Within transition-state theory on HSE06-D3(BJ)//r²SCAN+rVV10, the reaction AlCl3(g) → AlCl2* + Cl* (dissociative adsorption; AlCl2 goes to the N atom and Cl to the Al atom) at two top atoms that face each other across a trough (bare Al and bare N) on bare (101̄0) face of AlN (1.23 nm² cell) (remark: r2SCAN+rVV10 missed its lab check on barriers) is found to have a log10 of the rate constant (s⁻¹) for reaction from the adsorbed state at 1100 °C of 11.9, a log10 of the rate constant (s⁻¹) for reaction from the adsorbed state at 1350 °C of 12.1 and a log10 of the rate constant (s⁻¹) for reaction from the adsorbed state at 1600 °C of 12.2.

Within transition-state theory on HSE06-D3(BJ)//r²SCAN+rVV10, the reaction O-Si(OEt)3* + H2O → O-Si(OH)(OEt)2* + EtOH (co-reactant's ligand exchange; following O-H* + Si(OEt)4 → O-Si(OEt)3* + EtOH; the grafted Si is bonded to one O of the surface) on hydroxylated α-phase Al₂O₃(0001) at 15.3 bridging OH per nm² (1.37 nm² cell) (remark: r2SCAN+rVV10 missed its lab check on barriers) is found to have a log10 of the rate constant (s⁻¹) for reaction from the adsorbed state at 300 °C of -2.8 and a log10 of the rate constant (s⁻¹) for reaction from the adsorbed state at 400 °C of -0.8.

The etch step (*Ge)2GeF2 + HF(g) + HF(g) → (*Ge)GeF3 + *GeH + HF(g) (HF breaking the Ge-Ge back bond, with a second HF as the proton's relay; once the site has reacted with 1 HF) on (111) surface of germanium with every outermost atom terminated by a single hydrogen atom (1.25 nm² cell) was studied in transition-state theory on HSE06-D3(BJ)//r²SCAN+rVV10 with a ωB97M-V cluster correction (remark: r2SCAN+rVV10 missed its lab check on barriers; a lower path may exist), where its log10 of the rate constant in s⁻¹ for reaction from the adsorbed state at 25 °C equals -33.4, its log10 of the rate constant in s⁻¹ for reaction from the adsorbed state at 250 °C equals -14.1 and its log10 of the rate constant in s⁻¹ for reaction from the adsorbed state at 600 °C equals -3.9.

Within transition-state theory on rev-vdW-DF2//r²SCAN+rVV10, the reaction NH2* + H2O2 → OOH* + NH3 (surface group's replacement) on GaN(101̄0) slab whose top Ga atoms each carry one NH₂ and whose top N atoms each carry one H (0.99 nm² cell) (remark: not checked against measurements) is found to have a log10 of the rate constant (s⁻¹) for reaction from the adsorbed state at 300 °C of 4.9 and a log10 of the rate constant (s⁻¹) for reaction from the adsorbed state at 400 °C of 6.0.

Within transition-state theory on r²SCAN+rVV10, the etch step (*Si)2(*SiH)Si• + Cl2(g) → (*Si)2(*SiH)SiCl + Cl(g) (the dangling bond taking Cl from Cl2) on Si(100)-(2×1), with one H on each dimer atom (1.18 nm² cell) (remark: this method missed its lab check on barriers; semilocal DFT tends to lower or remove radicals' barriers) is found to have a log10 of the rate constant in s⁻¹ for reaction from the adsorbed state at 25 °C of 10.4, a log10 of the rate constant in s⁻¹ for reaction from the adsorbed state at 250 °C of 11.1 and a log10 of the rate constant in s⁻¹ for reaction from the adsorbed state at 600 °C of 11.6.

Within transition-state theory on HSE06-D3(BJ)//r²SCAN+rVV10, the etch step (*N)2(*NH)SiH + HF(g) → (*N)2(*NH)SiF + H2(g) (HF replacing H) on β-Si₃N₄(0001) surface with 6.0 NH₂ groups and 6.0 NH groups per nm² (1.50 nm² cell) (remark: r2SCAN+rVV10 missed its lab check on barriers) is found to have a log10 of the rate constant in s⁻¹ for reaction from the adsorbed state at 25 °C of -18.2, a log10 of the rate constant in s⁻¹ for reaction from the adsorbed state at 250 °C of -4.8 and a log10 of the rate constant in s⁻¹ for reaction from the adsorbed state at 600 °C of 2.4.

The etch step (*Ge)(*GeH)(*Si)Si(OH) + HF(g) + HF(g) → (*Ge)(*Si)SiF(OH) + *GeH2 + HF(g) (HF breaking the Si-Ge dimer bond, with a second HF as the proton's relay) on Si₀.₅Ge₀.₅(100) with each Si–Ge dimer capped by OH at Si and H at Ge, alternating sides along the row (at the Si that starts bonded to O at 1.66, Si at 2.36, Ge at 2.40 and Ge at 2.46 Å, whose 2.46 Å bond breaks, 1.22 nm² cell) was studied in transition-state theory on RPBE//r²SCAN+rVV10 (remark: r2SCAN+rVV10 missed its lab check on barriers; a higher saddle may lie on the way; one random arrangement of the alloy), where its log10 of the rate constant in s⁻¹ for reaction from the adsorbed state at 25 °C equals -9.5, its log10 of the rate constant in s⁻¹ for reaction from the adsorbed state at 250 °C equals 0.0 and its log10 of the rate constant in s⁻¹ for reaction from the adsorbed state at 600 °C equals 5.1.

Within transition-state theory on ωB97M-V//r²SCAN+rVV10 with a CCSD(T) cluster correction, the reaction O-Si(OMe)3* + H2O → O-Si(OH)(OMe)2* + MeOH (co-reactant's ligand exchange; following O-H* + Si(OMe)4 → O-Si(OMe)3* + MeOH; the grafted Si is bonded to one O of the surface) on amorphous SiO₂ surface bearing 4.1 OH groups per nm² (1.45 nm² cell) (remark: r2SCAN+rVV10 missed its lab check on barriers; a higher saddle may lie on the way; one patch of a glass that a learned potential made) is found to have a log10 of the rate constant in s⁻¹ from the adsorbed state at 300 °C of 1.3 and a log10 of the rate constant in s⁻¹ from the adsorbed state at 400 °C of 2.6.